Computed values

| Crystal | System | Functional | Remark | Result |
|---|---|---|---|---|
| a-In-Zn-O (cation ratio In:Zn = 1:5) | Zn atom (bonded to 4 O; 2.49 Å from the defect) at interstitial H (charge -1; as a hydroxyl; nearest metals Zn at 2.5 Å, Zn at 2.5 Å, Zn at 2.6 Å, Zn at 2.7 Å and In at 2.9 Å) | LAK on r2SCAN geometries | such values missed their lab check; a learned potential made the glass; it may ionize in a larger cell; metals trap two of the electrons, and in HSE06 such forms are almost never as stable as charge +1; includes a lasting rearrangement of the glass | ⁶⁷Zn quadrupole coupling C_Q (eQV_zz/h) -21.1 MHz |
| a-Ga-Zn-O (cation ratio Ga:Zn = 5:1) | Zn atom (bonded to 5 O; 3.23 Å from the defect) at interstitial H (charge -1; as a hydroxyl; nearest metals Ga at 2.5 Å, Ga at 2.5 Å, Ga at 2.5 Å, Zn at 2.6 Å and Ga at 3.2 Å) | r2SCAN | such values missed their lab check; a learned potential made the glass; metals trap two of the electrons | ⁶⁷Zn quadrupole coupling C_Q (eQV_zz/h) 21.5 MHz; electric field gradient asymmetry parameter 0.57 |
| a-Ga-Zn-O (cation ratio Ga:Zn = 1:1) | Zn atom (bonded to 4 O; 3.73 Å from the defect) at an O vacancy with one H 2.2 Å away (charge -1; as H on metal; the missing O was bonded to 2 Ga and 2 Zn; the metals nearest to the vacant site are Ga at 1.4 Å, Ga at 1.6 Å, Zn at 2.1 Å, Zn at 2.6 Å and Zn at 2.7 Å) | HSE06 on r2SCAN geometries | such values missed their lab check; a learned potential made the glass; metals trap two of the electrons | ⁶⁷Zn quadrupole coupling C_Q (eQV_zz/h) -24.0 MHz |
| amorphous In-Zn oxide (In:Zn = 1:2) | Zn atom (bonded to 5 O; 2.62 Å from the defect) at interstitial H (charge +1; as a hydroxyl; nearest metals Zn at 2.5 Å, In at 2.6 Å, Zn at 2.6 Å, Zn at 2.6 Å and In at 3.0 Å) | r2SCAN | such values missed their lab check; a learned potential made the glass; includes a lasting rearrangement of the glass | ⁶⁷Zn quadrupole coupling C_Q (eQV_zz/h) 16.3 MHz; electric field gradient asymmetry parameter 0.15 |
| a-Ga-Zn-O (cation ratio Ga:Zn = 2:1) | Zn atom (bonded to 4 O at 1.95 to 2.11 Å), defect-free, quenched sample 5 | HSE06 on r2SCAN geometries | such values missed their lab check; a learned potential made the glass | ⁶⁷Zn quadrupole coupling C_Q (eQV_zz/h) 25.2 MHz |
| amorphous In-Zn oxide (In:Zn = 1:3) | Zn atom (bonded to 4 O at 1.90 to 2.14 Å), defect-free, quenched sample 5 | r2SCAN | such values missed their lab check; a learned potential made the glass | ⁶⁷Zn quadrupole coupling C_Q (eQV_zz/h) 36.4 MHz; electric field gradient asymmetry parameter 0.50 |
| a-Ga-Zn-O (cation ratio Ga:Zn = 1:5) | Zn atom (neighbours O at 1.94, 1.96 and 2.02 Å; H at 1.73 Å; nearest metal Zn at 2.89 Å; 1.73 Å from the defect) at an O vacancy holding two H (charge +2; as one H on metal and a hydroxyl; the missing O was bonded to 4 Zn; nearest metals Zn at 1.9 Å, Zn at 2.0 Å, Zn at 2.4 Å, Zn at 2.7 Å and Zn at 3.5 Å) | LAK on r2SCAN geometries | such values missed their lab check; a learned potential made the glass | ⁶⁷Zn quadrupole coupling C_Q (eQV_zz/h) -11.1 MHz; electric field gradient asymmetry parameter 0.58 |
| non-crystalline In–Ga–Zn oxide with [In]:[Ga]:[Zn] = 1:3:6 | Zn atom (bonded to 5 O; to 4 O without the defect; 2.40 Å from the defect) at interstitial H (charge -1; as a hydroxyl; nearest metals Zn at 2.4 Å, In at 2.6 Å, Ga at 2.6 Å, Ga at 2.6 Å and Zn at 2.7 Å) | LAK on r2SCAN geometries | such values missed their lab check; a learned potential made the glass; metals trap two of the electrons, and in HSE06 such forms are almost never as stable as charge +1 | ⁶⁷Zn quadrupole coupling C_Q (eQV_zz/h) -37.3 MHz |
| amorphous In-Ga-Zn oxide (In:Ga:Zn = 1:1:4) | Zn atom (bonded to 4 O; 3.32 Å from the defect) at an O vacancy holding one H (charge -1; as H on metal; the missing O was bonded to 1 In and 2 Zn; nearest metals Zn at 1.6 Å, Zn at 1.8 Å, In at 1.8 Å, Zn at 2.8 Å and In at 2.9 Å) | LAK on r2SCAN geometries | such values missed their lab check; a learned potential made the glass; metals trap two of the electrons, and in HSE06 such forms are almost never as stable as charge +1 | ⁶⁷Zn quadrupole coupling C_Q (eQV_zz/h) 15.3 MHz |
| non-crystalline In–Ga–Zn oxide with [In]:[Ga]:[Zn] = 2:1:2 | Zn atom (bonded to 4 O; 3.24 Å from the defect) at interstitial H (charge -1; as H on metal; nearest metals Zn at 1.7 Å, Ga at 2.0 Å, Zn at 2.0 Å, Ga at 3.1 Å and Zn at 3.2 Å) | HSE06 on r2SCAN geometries | such values missed their lab check; a learned potential made the glass; usually not the lowest form at this charge | ⁶⁷Zn quadrupole coupling C_Q (eQV_zz/h) -18.9 MHz |
| non-crystalline In–Ga–Zn oxide with [In]:[Ga]:[Zn] = 3:1:1 | Zn atom (bonded to 4 O; 3.73 Å from the defect) at an O vacancy with one H 3.9 Å away (charge -1; as H on metal; the missing O was bonded to 2 In and 1 Zn; the metals nearest to the vacant site are Ga at 1.1 Å, Zn at 1.8 Å, Zn at 2.0 Å, In at 3.3 Å and Zn at 3.4 Å) | HSE06 on r2SCAN geometries | such values missed their lab check; a learned potential made the glass; it may ionize in a larger cell; metals trap two of the electrons, and in HSE06 such forms are almost never as stable as charge +1 | ⁶⁷Zn quadrupole coupling C_Q (eQV_zz/h) -18.2 MHz |
| amorphous In-Ga-Zn oxide (In:Ga:Zn = 1:4:1) | Zn atom (bonded to 4 O at 1.94 to 2.17 Å), defect-free, quenched sample 4 | r2SCAN | such values missed their lab check; a learned potential made the glass | ⁶⁷Zn quadrupole coupling C_Q (eQV_zz/h) 20.8 MHz; electric field gradient asymmetry parameter 0.65 |
| a-Ga-Zn-O (cation ratio Ga:Zn = 1:2) | Zn atom (bonded to 4 O at 1.87 to 2.16 Å), defect-free, quenched sample 4 | r2SCAN | such values missed their lab check; a learned potential made the glass | ⁶⁷Zn quadrupole coupling C_Q (eQV_zz/h) 28.6 MHz; electric field gradient asymmetry parameter 0.78 |